First-principles data

Task: estimate the hybrid DFT (HSE06) result for InAuNi4 (space group F-43m).
Answer: calculated band gap 0.00 eV

Q: What does r²SCAN + spin-orbit coupling give for GaIn3Sb4 (space group P-43m)?
A: The r2SCAN gap with the coupling is 0.00 eV.

Q: What does DFT (r2SCAN) give for Hf2Se3 (space group C2/c)?
A: The calculated band gap with spin-orbit coupling is 0.00 eV.

Task: estimate the DFT (r2SCAN) result for SnV7 (space group I4/mmm).
Answer: bulk modulus 146 GPa

Q: What does r²SCAN+U give for WZrCa2O6 (space group P21/c)?
A: The Curie Weiss temperature is -39 K.

Task: estimate the DFT (r2SCAN) result for TiNi2Al3 (space group P4/mmm).
Answer: mean Bader basin volume (Ti) 13.0 Å³, mean Bader basin volume (Ni) 18.4 Å³ and mean Bader basin volume (Al) 9.7 Å³

Q: What does DFT (r2SCAN) give for CaGaSn (space group P63/mmc)?
A: The plasma frequency is 1.66 eV, the rms Fermi velocity is 5.27 ×10⁵ m/s, the resistivity times mean free path is 98.4 ×10⁻¹⁶ Ω m², the lowest plasma frequency is 1.56 eV, the highest plasma frequency is 1.84 eV and the resistivity times mean free path along best axis is 84.5 ×10⁻¹⁶ Ω m².

Task: estimate the DFT (r2SCAN) result for ZnCu6Pt5 (space group Immm).
Answer: field gradient Vzz (Zn) 5.83 ×10²¹ V/m², field gradient's asymmetry (Zn) 0.28, quadrupole coupling size (Zn) 17.2 MHz and highest NQR line (Zn) 5.08 MHz

Task: estimate the hybrid DFT (HSE06) result for CrKF6 (space group R-3).
Answer: sizes of the largest moments within atomic spheres (Cr) 0.86 μB

Q: What does DFT (r2SCAN) give for FeNi14Sb (space group P4/mmm)?
A: The plasma frequency is 4.08 eV, the rms Fermi velocity is 2.39 ×10⁵ m/s, the resistivity times mean free path is 10.5 ×10⁻¹⁶ Ω m², the lowest plasma frequency is 4.07 eV, the highest plasma frequency is 4.08 eV and the resistivity times mean free path along best axis is 10.5 ×10⁻¹⁶ Ω m².

Q: What does r²SCAN+rVV10 give for C5H5Cl2CuNO (space group P21/c)?
A: The volume is 12.0 Å³/atom.

Q: What does DFT (r2SCAN) give for Mg2ZnGa (space group P4/mmm)?
A: The nearest neighbours (Mg–Zn) is 2.84 Å and the nearest neighbours (Mg–Ga) is 2.88 Å.